First-principles data

With DFT (r2SCAN), we obtain for DyAuAl [Pnma, no. 62] an interband imaginary permittivity ε″ at 3 eV of 8.8 and an interband imaginary permittivity ε″ at 5 eV of 8.5. Calculations on LaCF [C2/m, no. 12] with DFT (r2SCAN) yield an interband imaginary permittivity ε″ at 0.5 eV of 7.1, an interband imaginary permittivity ε″ at 0.75 eV of 3.1, an interband imaginary permittivity ε″ at 1 eV of 1.6, an interband imaginary permittivity ε″ at 1.25 eV of 1.1, an interband imaginary permittivity ε″ at 1.5 eV of 1.2 and an interband imaginary permittivity ε″ at 2 eV of 2.3. Calculations on Sr2FeRhO6 [Fm-3m, no. 225] with r2SCAN+U yield an interband imaginary permittivity ε″ at 3 eV of 2.7 and an interband imaginary permittivity ε″ at 5 eV of 2.2. Calculations on LaPdGe2 [Cmcm, no. 63] with DFT (r2SCAN) yield an interband imaginary permittivity ε″ at 3 eV of 12 and an interband imaginary permittivity ε″ at 5 eV of 8.3. Calculations on NbVW4Mo2 [P-4m2, no. 115] with DFT (r2SCAN) yield an interband imaginary permittivity ε″ at 0.5 eV of 30, an interband imaginary permittivity ε″ at 0.75 eV of 29, an interband imaginary permittivity ε″ at 1 eV of 34, an interband imaginary permittivity ε″ at 1.25 eV of 34, an interband imaginary permittivity ε″ at 1.5 eV of 32 and an interband imaginary permittivity ε″ at 2 eV of 24. Calculations on Ca6MgNi [R-3m] with DFT (r2SCAN) yield an interband imaginary permittivity ε″ at 0.5 eV of 104, an interband imaginary permittivity ε″ at 0.75 eV of 54, an interband imaginary permittivity ε″ at 1 eV of 23, an interband imaginary permittivity ε″ at 1.25 eV of 16, an interband imaginary permittivity ε″ at 1.5 eV of 9.3 and an interband imaginary permittivity ε″ at 2 eV of 4.4. Calculations on Ti4C2PS [P-6m2, no. 187] with DFT (r2SCAN) yield an interband imaginary permittivity ε″ at 0.5 eV of 25, an interband imaginary permittivity ε″ at 0.75 eV of 29, an interband imaginary permittivity ε″ at 1 eV of 28, an interband imaginary permittivity ε″ at 1.25 eV of 26, an interband imaginary permittivity ε″ at 1.5 eV of 21 and an interband imaginary permittivity ε″ at 2 eV of 18. Calculations on SrCuZn3 [Cmcm, no. 63] with DFT (r2SCAN) yield an interband imaginary permittivity ε″ at 3 eV of 4.5 and an interband imaginary permittivity ε″ at 5 eV of 3.6.